Computed values

Task: estimate the PBE0-D3(BJ) result for the gas-phase reaction V(NEtMe)4 → V(NEtMe)3 + NEtMe.
Answer: initial-state V-N bond length for the ligand that is lost 1.861 Å, total bond order to the leaving ligand (Wiberg-Mayer analysis) 0.93, relaxed force constant of the bond that breaks 317 N/m, Q$_{Bader}$(L), L = leaving ligand, reactant geometry -0.49 e and D$_{e}$ to unrelaxed fragments 321 kJ mol⁻¹

Q: What does PBE0-D3(BJ) give for the gas-phase reaction V(NMe2)4 → V(NMe2)3 + NMe2?
A: The initial-state V-N bond length for the ligand that is lost is 1.859 Å, the total bond order to the leaving ligand (Wiberg-Mayer analysis) is 0.93, the relaxed force constant of the bond that breaks is 319 N/m, the Q$_{Bader}$(L), L = leaving ligand, reactant geometry is -0.49 e and the D$_{e}$ to unrelaxed fragments is 314 kJ mol⁻¹.

Q: What does PBE0-D3(BJ) give for the gas-phase reaction V(NtBu)(NEtMe)3 → V(NtBu)(NEtMe)2 + NEtMe?
A: The initial-state V-N bond length for the ligand that is lost is 1.874 Å, the total bond order to the leaving ligand (Wiberg-Mayer analysis) is 0.85, the relaxed force constant of the bond that breaks is 305 N/m, the Q$_{Bader}$(L), L = leaving ligand, reactant geometry is -0.49 e and the D$_{e}$ to unrelaxed fragments is 332 kJ mol⁻¹.

Q: What does PBE0-D3(BJ) give for the gas-phase reaction VCl3(NEt2) → VCl3 + NEt2?
A: The initial-state V-N bond length for the ligand that is lost is 1.782 Å, the total bond order to the leaving ligand (Wiberg-Mayer analysis) is 1.25, the relaxed force constant of the bond that breaks is 382 N/m, the Q$_{Bader}$(L), L = leaving ligand, reactant geometry is -0.18 e and the D$_{e}$ to unrelaxed fragments is 309 kJ mol⁻¹.